Simulation summary

amorphous phase of InGaZnO4 (270 K/ps quench), Zn atom (bonded to 4 O; 3.71 Å from the defect) at an O vacancy holding two H (charge 0; as two H on metals; the missing O was bonded to 3 Zn; nearest metals Zn at 1.6 Å, Zn at 2.1 Å, Zn at 2.3 Å, Zn at 3.1 Å and In at 3.7 Å) | HSE06 on r²SCAN geometries (remark: such values missed their lab check; a learned potential made the glass) | C_Q (e²qQ/h) of ⁶⁷Zn: -27.1 MHz